DFT results

GaAgSc in P-6m2, #187 by HSE06 hybrid DFT -> bulk elastic modulus 90 GPa
Mg2CoAg in P4/mmm by r2SCAN meta-GGA (remark: doubtful: a missing or small moment may come from starting with too little spin, or none) -> bulk elastic modulus 86 GPa
Ga6CuLa in P4/mmm, #123 by DFT (PBEsol) -> bulk elastic modulus 84 GPa
ZnCd2MgS3O in Pm, #6 by DFT (PBEsol) -> bulk elastic modulus 71 GPa
AlCuAu2 in P4/mmm, #123 by DFT (PBEsol) -> bulk elastic modulus 158 GPa
SrNaSb in F-43m, #216 by DFT (PBEsol) -> bulk elastic modulus 26 GPa
NiCo2YB in P4/mmm, #123 by HSE06 hybrid DFT (remark: doubtful: a missing or small moment may come from starting with too little spin, or none) -> bulk elastic modulus 180 GPa
VAu3Se4 in P-43m, #215 by WC -> bulk elastic modulus 34 GPa